Simulation summary

- monoclinic YScSi2O7 [C2], under biaxial strain of +2.4% in the (001) plane: r²SCAN volume 12.4 Å³/atom
- trigonal YGe2SbTe5 [P3m1], uniaxially strained by +2.4% along [0001]: LDA volume 28.6 Å³/atom
- HfMoN2 [P-6m2], +1.6% uniaxial strain along [1-100]: GGA-PBEsol density of states within about 0.2 eV of the Fermi level 0.442 states/eV per atom, energy relative to the unstrained cell 1.442 meV/atom, uniaxial stress, positive in tension 2.177 GPa
- lithium gallium ditelluride, sheet: r²SCAN (remark: doubtful) work function 5.30 eV
- Na3AsTe4 [P-421c]: GGA-PBE calculated band gap 0.00 eV
- tetragonal BaSnHf2O6 [P4/mmm]: HSE06@PBE calculated smallest direct gap 4.332 eV
- monoclinic In3P2As [Cc], uniaxially strained by -0.5% along [001]: GGA-PBEsol longest distance from In to its first shell of neighbours 2.626 Å, mean transverse strain 0.142 %
- BaSn3O4, sheet: SCAN (remark: doubtful) ionization potential 3.10 eV